Q: What does r2SCAN-D4/SMD//B3LYP-D4 give for the reaction of Si(OH)₃-OH with the HF₂⁻ ion in water that breaks the Si-O bond (4 further explicit waters, etchant at 1 mol/L, associative path) (remark: this method missed its lab check; in ωB97M-V/SMD it lies below a neighboring minimum, so is no barrier from that side)?
A: The TS2 free energy referenced to the free reactants (H-transfer step, T = 25 °C) is 21.9 kJ/mol.

Task: estimate the r2SCAN result for a pair made of an O-for-N substitution and a Mg-for-B substitution in h-boron nitride (at the measured lattice, charge 0) (remark: such values missed their lab check, which had only other elements).
Answer: initial-state B 1s core-level binding energy shift relative to the pristine crystal for an atom 2.1 Å from the defect center 0.94 eV, initial-state B 1s core-level binding energy shift relative to the pristine crystal for an atom 2.2 Å from the defect center 0.94 eV, initial-state B 1s core-level binding-energy shift relative to the perfect crystal, averaged over 2 atoms 2.6 Å from the defect center -0.81 eV, initial-state B 1s core-level binding energy shift relative to the pristine crystal for an atom 3.0 Å from the defect center -0.97 eV, boron 1s initial-state core-level shift (CLS) in binding energy with respect to the pristine crystal, for the one atom with the lower value among 2 inequivalent types 3.1 Å from the center of the defect -0.95 eV and initial-state chemical shift of the boron 1s binding energy, referenced to the perfect lattice, for the atom with the higher value of 2 distinct kinds lying 3.1 Å from the centre of the defect 0.70 eV

Task: estimate the ωB97M-V/C-PCM//B3LYP-D4 result for low-k OSG Si-O scission by 2 HF (aqueous, cluster model Si(CH₃)₂(OH)-OSi(OH)₃) (3 further explicit waters, etchant at 1 mol/L, its parts already together, associative path) (remark: this method missed its lab check).
Answer: Gibbs free energy of the reactant complex relative to the separated reactants at 25 °C 19.3 kJ/mol, Gibbs free energy change at 25 °C from the separated reactants to transition state 1 (Si-F bond-forming step) 68.3 kJ/mol, G_rel of the intermediate (adduct, 25 °C, separated reactants as reference) 38.4 kJ/mol, ΔG_TS2 (Si-O breaking + 2 H transfers, T = 25 °C, relative to the free reactants) 69.7 kJ/mol and relative free energy of the product complex (PC) at 25 °C, with the sum of the isolated reactants set to zero 19.4 kJ/mol

Task: estimate the PBEsol (partly with r2SCAN force constants) + T-matrix and Boltzmann transport result for the Au interstitial in zincblende GeSi (ordered model, charge +1, no free-carrier scattering, 1e20 defects/cm³) (remark: the same calculation in r2SCAN missed its lab check on dopants that give free carriers; may not be converged in the phonon mesh; the real, disordered material conducts heat much less well; rough, as an atom is too loosely held to be harmonic).
Answer: thermal conductivity (lattice part, 200 K) 30.3 W/m-K, thermal conductivity (lattice part, 400 K) 20.5 W/m-K and thermal conductivity (lattice part, 600 K) 16.3 W/m-K

Q: What does r2SCAN give for a Ga atom (bonded to 5 O; 2.67 Å from the defect) at interstitial H (charge -1; as a hydroxyl; nearest metals Ga at 2.6 Å, Ga at 2.7 Å, In at 2.9 Å, Ga at 3.0 Å and Ga at 3.4 Å) in InGaZnO₄ in the amorphous state (remark: such values missed their lab check; a learned potential made the glass; metals trap two of the electrons, and in HSE06 such forms are almost never as stable as charge +1; includes a lasting rearrangement of the glass; the sign means little, as η is near 1)?
A: The ⁷¹Ga quadrupolar coupling constant C_Q is -22.3 MHz and the asymmetry parameter η of the electric field gradient tensor is 0.91.

Task: estimate the rev-vdW-DF2 result for the band of the Hf-O stretch of O bonded to two Hf and Ru (mixed with the skeletal bend at Hf bonded to six O; one mode per cell) at the reacting site after the step O-H* + Ru(EtCp)(dmpd) → O-Ru(EtCp)* + Hdmpd (dmpd = 2,4-dimethylpentadienyl) on HfO₂(1̄11) (monoclinic, hydroxylated, terminal OH 2.3/nm², bridging OH 2.3/nm²) (1.3 nm² cell) (remark: such values missed their lab check in r2SCAN+rVV10; the product may have lower forms; less sure, as it couples to atoms that were held).
Answer: wave number (harmonic) 639 cm-1

Task: estimate the r2SCAN+rVV10 result for the band of the rock of CH3 bonded to N (the highest in wavenumber of 3 such; one mode per cell) at the reacting site before the step NMe2* → NMe* + CH3* (earlier: NMe2 is adsorbed alone) on clean Ru(0001) (1.0 nm² cell).
Answer: share of the assigned vibration in the band 73 %

Q: What does HSE06-D3//r2SCAN+rVV10 give for O₂ adsorbed on OH-terminated amorphous Ta₂O₅ (4.7 OH nm⁻²) (coverage 0.79 per nm², intact) (remark: not checked against measurements; one small patch, and a learned potential made the glass; the surface is metastable, as it has a lower form)?
A: The E_ad (negative values indicate attraction to the surface) is -0.18 eV.

Q: What does r2SCAN give for an O atom (neighbours Zn at 1.90 Å (which has 4 O), Zn at 1.94 Å (4 O), Zn at 1.95 Å (4 O), Zn at 1.99 Å (4 O)) in amorphous Ga-Zn mixed oxide with a molar Ga-to-Zn ratio of 1:5 (defect-free, quenched sample 7) (remark: not checked against measurements; a learned potential made the glass)?
A: The O 1s binding energy shift without final-state effects, relative to the O average in the defect-free film is -0.50 eV.

Q: What does HSE06 on r2SCAN+rVV10 geometries give for Al₀.₇₅Sc₀.₂₅N in the flat-layer P6_3/mmc-type hexagonal structure (planarity imposed), with Mg on 8.33% and Ti on 8.33% of cation sites (stress-free, one quasi-random Al28Sc12Ti4Mg4N48 cell) (remark: this method missed its lab check)?
A: The computed electronic band gap (counting any defect levels) is 2.17 eV.

Q: What does harmonic transition-state theory on rev-vdW-DF2 give for the reaction CH3* → CH2* + H* on Si-terminated TaSi2(10-12) precovered with 7.9 CH3 per nm² (1.53 nm² cell) (remark: this method missed its lab check on clean surfaces' barriers; the surface itself rearranges; the layer rearranges into a higher form than its reference, and a lower one may exist; the layer has a lower arrangement that the search missed)?
A: The log10 k_f(200 °C) in s⁻¹ is 7.6, the log10 k_f(300 °C) in s⁻¹ is 8.5 and the log10 k_f(400 °C) in s⁻¹ is 9.1.

Q: What does B3LYP-D4/C-PCM with no outer waters give for [Ba(C₆H₄O₂)(OH)(H₂O)₆]⁻ dissolved in water (distorted capped square antiprismatic, singlet, ligand bound by 2 phenolic O; ligand, in any protonation state: catecholate)?
A: The d(O–H) of the most positively charged hydrogen is 0.970 angstrom, the ZPE correction is 620.3 kJ/mol and the coordination number of barium is 9.

Q: What does binary-encounter-Bethe (BEB) theory on Hartree-Fock orbitals with an ωB97M-V threshold give for gaseous Ga(Me-amd) (name: (N,N'-dimethylacetamidinato)gallium) (remark: this method missed its lab check)?
A: The peak value of the total electron ionisation cross-section Q_ion is 17.2 Å².

Task: estimate the rev-vdW-DF2 result for CH3CHOH adsorbed on Mo(110) precovered with 10.7 O per nm² (1.12 nm² cell) (remark: the layer has a lower arrangement that the search missed).
Answer: smallest bond length between C of the adsorbate and Mo of the surface 2.28 angstrom, smallest bond length between O of the adsorbate and Mo of the surface 2.26 angstrom, C–H bond length in the adsorbate 1.10 angstrom, C–C bond length in the adsorbate 1.51 angstrom, C–O bond length in the adsorbate 1.46 angstrom and O–H bond length in the adsorbate 0.99 angstrom

Task: estimate the LAK on r2SCAN geometries result for an O atom (bonded to 3 Zn; to 1 In and 3 Zn without the defect; 3.08 Å from the defect) at an O vacancy with one H 3.4 Å away (charge -1; as H on metal; the missing O was bonded to 1 Ga and 3 Zn; the metals nearest to the vacant site are Zn at 1.5 Å, Ga at 1.6 Å, Zn at 2.8 Å, Zn at 3.3 Å and Zn at 3.4 Å) in amorphous In-Ga-Zn oxide (In:Ga:Zn = 1:1:2) (remark: such values missed their lab check; a learned potential made the glass; metals trap two of the electrons, and in HSE06 such forms are almost never as stable as charge +1).
Answer: ¹⁷O QCC (C_Q) 4.31 MHz

Q: What does G0W0@ωB97X-D3(BJ)//ωB97X-D3(BJ) give for gaseous hfac (name: the neutral radical of the hexafluoroacetylacetonato ligand) (remark: not checked against measurements)?
A: The binding energy of occupied level 25, counted from the highest, with levels of like energy grouped is 34.0 eV and the binding energy of occupied level 26, counted from the highest, with levels of like energy grouped is 38.8 eV.

Task: estimate the RPBE//rev-vdW-DF2 result for HCOO_ad on the iridium (211) facet already bearing Cp ligands at a surface density of 1.6 nm⁻² (1.82 nm² cell) (remark: the same calculation in rev-vdW-DF2 missed its lab check on clean surfaces).
Answer: formation energy (gas-phase references: H₂O, CH₄, H₂) 1.24 eV

Q: What does rev-vdW-DF2//r2SCAN+rVV10 give for the ligand transfer F* + AlCl(CH3)2 → CH3* + AlFCl(CH3), which hands CH3 to a top Sc atom (originally bonded to 5 F; already with 2 CH3 in place of as many F) on 5-fold site on the ScF₃(100) surface (1.62 nm² cell) (remark: not checked against measurements; other bonds change too)?
A: The energy of the adsorbed products relative to the separated reactants, before desorption is 0.34 eV.

Task: estimate the HSE06 on r2SCAN geometries result for an H atom (of a hydroxyl; nearest O at 1.002 and 1.71 Å; its O has In at 2.20 Å (which has 6 O), In at 2.21 Å (5 O)) at interstitial H (charge +1; as a hydroxyl; nearest metals In at 2.4 Å, In at 2.6 Å, Ga at 3.0 Å, In at 3.1 Å and In at 3.3 Å) in amorphous phase of In-Ga-Zn-O with 3:2:1 cation stoichiometry (remark: such values missed their lab check, which had only other elements; a learned potential made the glass).
Answer: ²H C_Q 0.192 MHz and asymmetry parameter η of the electric field gradient tensor 0.12

Q: What does PBEsol at r2SCAN's lattice give for an Al-for-Ga substitution in monoclinic gallium(III) oxide (charge 0, at a 6-fold site of Ga, Cs symmetry, atom: the defect's Al, with 6 O as neighbours)?
A: The Einstein frequency along the stiffest axis (all other atoms fixed) is 430 cm-1.

Q: What does r2SCAN give for a pair made of a Si-for-Ga substitution and a Ca-for-Ga substitution in wurtzite gallium nitride (P6₃mc) (charge 0, C1 symmetry, local vibrational mode: the 4th highest of 9, mostly of atoms other than the defect's Si) (remark: may lie within the host's longitudinal optical band)?
A: The wave number within the harmonic approximation is 761 cm-1 and the ω_harm (defect ²⁸Si → ³⁰Si) is 759 cm-1.

Q: What does rev-vdW-DF2 give for the reaction Ta((CH3)3CN)(N(CH3)2)2(NH2)* → Ta((CH3)3CN)(N(CH3)2)2* + NH2* on N-terminated ε-TaN(10-11) (remark: this method missed its lab check; the barrier may be far too high, as the path may not begin at the reactant's lowest pose)?
A: The activation energy from the adsorbed reactant is 0.91 eV.

Task: estimate the DD-RSH-CAM result for a Si-for-S substitution in 2H-molybdenum disulphide (P6₃/mmc) (remark: a charge may not be stable).
Answer: (2-/-) CTL below the CBM 0.28 eV

Task: estimate the r2SCAN on HSE06 geometries result for a pair made of an Y-for-Al substitution and a Mg-for-Al substitution in α-aluminum oxide (R3̄c) (charge +2, spin 3/2, about C1 symmetry, nucleus: O with 3 Al at 1.87 to 2.02 Å, 4.75 Å from the atom with the most spin) (remark: in a test radical the isotropic part was over 25% off the all-electron value).
Answer: Fermi contact hyperfine coupling a_iso of ¹⁷O -24.8 MHz and anisotropic ¹⁷O hyperfine coupling constant b (A∥ = a + 2b) -30.6 MHz